formula, space group, method, largest spin moment on one atom [μB]
Cs2KMoBr3Cl3, Fmm2, HSE06, 2.545
FeCl4, "Cmmm, No. 65", r2SCAN+rVV10, 3.372